Computed values

Task: estimate the DFT (r2SCAN) result for tetragonal LiMg2In2 (I4/mmm).
Answer: width of the hyperbolic range of photon energy 0.00 eV, chroma C* 3, lightness L* 92, redness a* 0.00, yellowness b* -3 and least plasma energy over polarisations 6.64 eV